Calculated properties

Crystal & Space group & System & Theory & Remark & Result \\
\hline
Ru(0001), with a quarter layer of O in hcp hollows (2×2) & - & band of the umbrella of CH3 bonded to Al and Ru (one mode per cell) at the reacting site after the step AlMe3 → AlMe2* + Me*, 1.0 nm² cell & r2SCAN+rVV10 & such values missed their lab check in r2SCAN+rVV10; the product may have lower forms & band position (harmonic approximation) 1214 1/cm; harmonic freq. (deuterated, H → D) 924 1/cm \\
orthorhombic hafnia & Pca2₁ & complex of Ti incorporated on the Hf sublattice and interstitial O, charge +2, at a 3-fold site of O, C1 symmetry, local vibrational mode: the 2nd highest of 2, mainly a stretch of O-O & PBEsol at r2SCAN's lattice & its lab check passed, but had no case like this & harmonic wavenumber ν̃ 866 1/cm \\
OH-terminated α-cristobalite SiO₂(101) with 4.9 single Si-OH groups per nm² & - & gain peak (mostly the O-H stretch of hydrogen-bonded OH bonded to Si) in the infrared difference spectrum (after less before, reacting groups only, field normal to the surface, 20 cm-1 line width) of the step O-HfCl3* + MeNH2 → O-HfCl2(NHMe)* + HCl (earlier: HfCl4 binds at O-H and loses Cl as HCl), 1.6 nm² cell & r2SCAN+rVV10 & such values missed their lab check in r2SCAN+rVV10; the product may have lower forms & band position (harmonic approximation) 3091 1/cm \\
OH-terminated amorphous InGaZnO₄ (6.9 OH nm⁻²) & - & band of the bend of OH bonded to Ga and In (the higher in wavenumber of 2 such; one mode per cell) at the reacting site after the step O-H* + TiCl4 → O-TiCl3* + HCl, 1.2 nm² cell & r2SCAN+rVV10 & such values missed their lab check in r2SCAN+rVV10; one small patch, and a learned potential made the glass; the product may have lower forms & band position (harmonic approximation) 1035 1/cm; harmonic freq. (deuterated, H → D) 769 1/cm \\
H-passivated Si(100)-2×1 surface made up of H–Si–Si–H dimers & - & band of the rock of CH3 bonded to C (mixed with the skeletal bend at Mo bonded to three N and Si; skeletal bend at C bonded to three C and N; the 4th highest in wavenumber of 5 such; one mode per cell) at the reacting site after the step Si-H* + Mo(NtBu)2(NMe2)2 → Si-Mo(NtBu)2(NMe2)* + HNMe2, 1.2 nm² cell & r2SCAN+rVV10 & the product may have lower forms & band position (harmonic approximation) 543 1/cm; harmonic freq. (deuterated, H → D) 482 1/cm \\
gallium phosphide & - & O incorporated on the P sublattice, charge +1, C3v symmetry, local vibrational mode: the 2nd highest of 2 found about its light atoms, in a phonon gap & RPBE at r2SCAN's lattice & its lab check passed, but had no case like this & harmonic vibrational frequency (64-site supercell, single k-point) 275 1/cm \\
hexagonal lanthana & P3̄m1 & complex of Si incorporated on the La sublattice and H in an interstitial position, charge +2, C1 but nearly Cs symmetry, local vibrational mode: the highest of 7, mainly a stretch of O-H & r2SCAN & may depend on the cell's size and k-points & harmonic wavenumber ν̃ 3561 1/cm; harmonic vibrational frequency of the deuterated defect (H → D) 2591 1/cm; harmonic wavenumber after ¹⁶O → ¹⁸O isotopic substitution of one oxygen atom 0.97 Å from the defect's hydrogen 3549 1/cm \\
gallium nitride & - & complex of Mn incorporated on the Ga sublattice and Be in an interstitial position, charge +1, Cs symmetry, local vibrational mode: the 4th highest of 7, mostly of atoms other than the defect's Be, in a phonon gap & r2SCAN & its lab check passed, but had no case like this & harmonic wavenumber ν̃ 494 1/cm \\
clean (111) surface of iridium & - & band of the C-C stretch of CH3 bonded to C (one mode per cell) at the reacting site before the step Et* + H* → C2H6 (earlier: C2H6 dissociates at a bond to H), 1.0 nm² cell & r2SCAN+rVV10 & such values missed their lab check in r2SCAN+rVV10 & band position (harmonic approximation) 1024 1/cm \\
rutile germania & - & complex of Ga incorporated on the Ge sublattice and N incorporated on the O sublattice, charge +4, C1 symmetry, local vibrational mode: the highest of 2 found about its light atoms, mainly a stretch of O-N & r2SCAN & its lab check passed, but had no case like this & harmonic wavenumber ν̃ 1272 1/cm; ν̃_harm (¹⁴N → ¹⁵N at the defect's N) 1251 1/cm; harmonic wavenumber after ¹⁶O → ¹⁸O isotopic substitution of one oxygen atom 1.26 Å from the defect's nitrogen 1247 1/cm \\
4H-silicon carbide & - & complex of Mg incorporated on the Si sublattice and F in an interstitial position, 4H polytype, charge +1, C1 but nearly Cs symmetry, local vibrational mode: the 2nd highest of 5, mostly of atoms other than the defect's F and Mg, in a phonon gap & r2SCAN & its lab check passed, but had no case like this; the ground state's spin is unsure & harmonic wavenumber ν̃ 693 1/cm; harmonic vibrational wavenumber after ²⁴Mg → ²⁶Mg substitution of the defect Mg atom 692 1/cm \\
indium phosphide & - & complex of Cd incorporated on the In sublattice and P on the In site, charge -1, C1 symmetry, local vibrational mode: the 8th highest of 10, mostly of atoms other than the defect's P, in a phonon gap & r2SCAN & its lab check passed, but had no case like this & harmonic wavenumber ν̃ 262 1/cm \\
β-Si₃N₄(0001) surface terminated with 6.0 NH₂ and 6.0 NH per nm² & - & band of the wag of NH2 bonded to Hf (mixed with the torsion of NH2 bonded to Hf; 3 modes per cell) at the reacting site after the step N-HfCl(NH2)2* + NH3 → N-Hf(NH2)3* + HCl (earlier: HfCl4 binds at N-H and loses Cl as HCl, then NH3 replaces the grafted group's Cl with NH2, releasing HCl (twice)), 1.5 nm² cell & r2SCAN+rVV10 & such values missed their lab check in r2SCAN+rVV10; the product may have lower forms; less sure, as it couples to atoms that were held & mean harmonic wavenumber weighted by IR intensity 447 1/cm; harmonic freq. (deuterated, H → D) 336 1/cm \\
clean (111) surface of rhodium & - & band of the C-C stretch of CH bonded to two C and Rh (mixed with the skeletal bend at Rh bonded to two C and 9 Rh; the lower in wavenumber of 2 such; one mode per cell) at the reacting site before the step C5H5* + H* → CpH (earlier: CpH dissociates at a bond to H), 1.0 nm² cell & r2SCAN+rVV10 & such values missed their lab check in r2SCAN+rVV10 & band position (harmonic approximation) 995 1/cm; harmonic freq. (deuterated, H → D) 957 1/cm \\
H-passivated Ge(100)-2×1 surface made up of H–Ge–Ge–H dimers & - & band of the antisymmetric deformation of CH3 bonded to C (2 modes per cell) at the reacting site after the step Ge-H* + Hf(NEtMe)4 → Ge-NEtMe* + HfH(NEtMe)3, 1.3 nm² cell & PBEsol & the product may have lower forms & mean harmonic wavenumber weighted by IR intensity 1419 1/cm \\
cubic yttria & - & complex of Ge incorporated on the Y sublattice and Si incorporated on the Y sublattice, charge 0, C1 symmetry, local vibrational mode: the 3rd highest of 4, mainly a stretch of O-Si & PBEsol at r2SCAN's lattice & its lab check passed, but had no case like this & harmonic wavenumber ν̃ 733 1/cm \\